DFT results

HSE06 run on AlB2-type ScZn2 finished: N(E) within ~0.4 eV of EF = 0.483 states/eV per atom
HISS run on trigonal Ba2Ni3 (#164) finished: N(E) within ~0.4 eV of EF = 0.599 states/eV per atom
HSE06 run on trigonal ordered TiS0.75Se0.75Te0.5 (#156) finished: N(E) within ~0.4 eV of EF = 0.324 states/eV per atom
BEEF-vdW run on tetragonal Al6CoPt4Rh (#139) finished: N(E) within ~0.4 eV of EF = 0.400 states/eV per atom
rSCAN run on Mg6La4CuAg (Fmm2) finished: N(E) within ~0.4 eV of EF = 0.792 states/eV per atom
HSE12s run on orthorhombic AgBa2CuMg2 (#74) finished: N(E) within ~0.4 eV of EF = 0.696 states/eV per atom, excess enthalpy over a mechanical mixture of P4/nmm BaMgCu and P4/nmm BaMgAg = 3.743 meV per atom
HSE06 run on monoclinic AlAsIn3N2P (#6) finished: N(E) within ~0.4 eV of EF = 0.064 states/eV per atom, highest phonon frequency at q = 0 for the cell used in the calculation = 525.5 cm^-1, excess enthalpy over a mechanical mixture of Pmm2 In4N2PAs and Pmm2 Al4N2PAs = 27.73 meV per atom
LDA run on trigonal ordered PtS0.75Se1.25 (#156), under biaxial strain of +3% in the (0001) plane finished: N(E) within ~0.4 eV of EF = 0.274 states/eV per atom
r2SCAN run on monoclinic AuLaPt2 (#12) finished: N(E) within ~0.4 eV of EF = 0.309 states/eV per atom
AM05 run on monoclinic Ir2Pd3 (#12) finished: N(E) within ~0.4 eV of EF = 1.301 states/eV per atom
r2SCAN+SOC run on trigonal CMoNTi (#157) finished: N(E) within ~0.4 eV of EF = 0.443 states/eV per atom
PBEsol run on tetragonal ordered IrCo2Al0.5Ga2.5 (#139) finished: N(E) within ~0.4 eV of EF = 0.451 states/eV per atom, spin polarization P close to the Fermi level = 10.22 %, largest local magnetic moment (spin contribution) = 0.276 μ_B
PBEsol run on monoclinic Ca2MnN2 (#12) (remark: not the ground state) finished: N(E) within ~0.4 eV of EF = 0.503 states/eV per atom, spin polarization P close to the Fermi level = 33.86 %, highest phonon frequency at q = 0 for the cell used in the calculation = 711.8 cm^-1, largest local magnetic moment (spin contribution) = 0.755 μ_B
PBEsol run on Heusler NbRu2Ga (Fm-3m) finished: N(E) within ~0.4 eV of EF = 0.124 states/eV per atom
HSE06+D3(BJ) run on orthorhombic Mo2S8TaV (#25), strained +1.5% in shear between [010] and [100] finished: N(E) within ~0.4 eV of EF = 0.310 states/eV per atom, E_strain = 0.238 meV per atom, shear stress τ = 0.297 GPa
HSE06 run on hexagonal Hf6S5Se (#189) finished: N(E) within ~0.4 eV of EF = 0.237 states/eV per atom, highest phonon frequency at q = 0 for the cell used in the calculation = 339.9 cm^-1, excess enthalpy over a mechanical mixture of P63/mmc HfSe and P63/mmc HfS = 10.27 meV per atom
HSE06+D3(BJ) run on monoclinic HgPSb (#8) finished: N(E) within ~0.4 eV of EF = 0.112 states/eV per atom
LDA run on trigonal S5SeTi3 (#157) finished: N(E) within ~0.4 eV of EF = 0.298 states/eV per atom
PBEsol run on orthorhombic AlAsGaN (#26) finished: N(E) within ~0.4 eV of EF = 0.036 states/eV per atom, Voigt–Reuss–Hill shear modulus = 58.94 GPa, E_VRH = 150.7 GPa, highest phonon frequency at q = 0 for the cell used in the calculation = 550.7 cm^-1, ν_VRH = 0.279, calculated Vickers hardness (empirical relation) = 8.900 GPa
LDA run on rhombohedral Pt3Se8 (#148) finished: N(E) within ~0.4 eV of EF = 0.497 states/eV per atom
vdW-DF2 run on HfZr3V4Ge4 (I4mm) finished: N(E) within ~0.4 eV of EF = 0.561 states/eV per atom, excess enthalpy over a mechanical mixture of P4/nmm HfVGe and P4/nmm ZrVGe = 0.472 meV per atom
r2SCAN run on Ti2TaVMn (Fmm2) finished: N(E) within ~0.4 eV of EF = 1.069 states/eV per atom, spin polarization P close to the Fermi level = -37.46 %, largest local magnetic moment (spin contribution) = 1.744 μ_B
HSE06 run on tetragonal Ga2MnTi (#123) (remark: doubtful: the cells may be in different spin or electronic states, so their differences needn't come from the stated change) finished: N(E) within ~0.4 eV of EF = 0.359 states/eV per atom, spin polarization P close to the Fermi level = -6.33 %, highest phonon frequency at q = 0 for the cell used in the calculation = 304.8 cm^-1
r2SCAN run on ZrPtNiZn (Imm2) finished: N(E) within ~0.4 eV of EF = 0.621 states/eV per atom, highest phonon frequency at q = 0 for the cell used in the calculation = 214.4 cm^-1